Calculated properties

[RPBE on r2SCAN geometries] Ga on Ti's site in amorphous Ti35Al15N50, mean over sites (remark: not checked against measurements; a learned potential made the glass; some hops don't start from their lowest state; only 2 sites gave a value; sites were chosen for an easy hop of the host's atom): barrier to hop into a neighbouring Ti vacancy = 0.39 eV